Calculated properties

Within HSE06 (partly with r2SCAN force constants) + T-matrix and Boltzmann transport, fluorine incorporated on the carbon sublattice in 4H-SiC (4H polytype, hexagonal (h) C site, neutral, 1 unpaired electron, F relaxed off the site, averaged over directions) (remark: the same calculation in r2SCAN missed its lab check; leaves out scattering by the defect's spin or reorientation; may not be converged in the phonon mesh; rough, as it's largely extrapolated to long waves; from a small supercell, whose images affect the defect strongly; rough, as a distortion around the defect is nearly unstable) is found to have a κ_L at 300 K with 1 × 10²¹ defects/cm³ of 58.2 W m⁻¹ K⁻¹.